IrIn3Sn [No. 12]
functional: r2SCAN meta-GGA
ρ × λ (worst axis): 22.3 ×10⁻¹⁶ Ω m²

HfIr2 [No. 141]
functional: r2SCAN meta-GGA
ρ × λ (worst axis): 32.3 ×10⁻¹⁶ Ω m²

LaMgPd2Al [P4/nmm]
functional: r2SCAN meta-GGA
ρ × λ (worst axis): 19.3 ×10⁻¹⁶ Ω m²

Ca2PuIr2 [No. 71]
functional: r2SCAN meta-GGA
ρ × λ (worst axis): 112 ×10⁻¹⁶ Ω m²

TiTaMn2 [No. 123]
functional: r2SCAN meta-GGA
ρ × λ (worst axis): 10.1 ×10⁻¹⁶ Ω m²
transport spin polarization: -22 %

LaY2ScBi4 [No. 10]
functional: r2SCAN+rVV10
ρ × λ (worst axis): 97.6 ×10⁻¹⁶ Ω m²

Sr6Mg2In [No. 69]
functional: r2SCAN meta-GGA
ρ × λ (worst axis): 29.2 ×10⁻¹⁶ Ω m²
transport spin polarization: 15 %

BaGa3Ge [I4mm]
functional: r2SCAN meta-GGA
ρ × λ (worst axis): 102 ×10⁻¹⁶ Ω m²

TaPt9In2 [No. 123]
functional: r2SCAN meta-GGA
ρ × λ (worst axis): 26.1 ×10⁻¹⁶ Ω m²

Y2Fe2Al [No. 71]
functional: r2SCAN meta-GGA
ρ × λ (worst axis): 30.2 ×10⁻¹⁶ Ω m²

La2ScPd3Ga4 [P-4m2]
functional: r2SCAN meta-GGA
ρ × λ (worst axis): 60.0 ×10⁻¹⁶ Ω m²

Ba3AgZn3 [No. 12]
functional: r2SCAN meta-GGA
ρ × λ (worst axis): 45.4 ×10⁻¹⁶ Ω m²

ordered Sc3Se0.5S1.5 [No. 11]
functional: r2SCAN meta-GGA
ρ × λ (worst axis): 52.1 ×10⁻¹⁶ Ω m²
transport spin polarization: 7 %

YV4Fe8 [No. 139]
functional: r2SCAN meta-GGA
ρ × λ (worst axis): 24.8 ×10⁻¹⁶ Ω m²
transport spin polarization: 55 %

Cu8AlSi2 [No. 71]
functional: r2SCAN meta-GGA
ρ × λ (worst axis): 14.8 ×10⁻¹⁶ Ω m²

MgPd6Au2 [No. 12]
functional: r2SCAN meta-GGA
ρ × λ (worst axis): 18.8 ×10⁻¹⁶ Ω m²